{"compound": "a shorted capacitor of wurtzite Al0.67Sc0.33N (0001) between Mo(110) electrodes", "system": "8 cation planes thick, ordered alloy with zigzag chains of the rarer cation, bcc Mo strained to fit the film, abrupt single-domain model, polarized from bottom to top, with one N vacancy in the layer of cation plane 2 from the bottom, one per 83 Å², neutral cell", "method": "r2SCAN+rVV10", "remark": "not checked against measurements", "vacancy formation energy (relative to N2 at 0 K, uncorrected) [eV]": 4.44, "number of electrons that the defect gives the bottom electrode's own atoms (Bader)": 0.43, "number of electrons that the defect gives the top electrode's own atoms (Bader)": 0.00}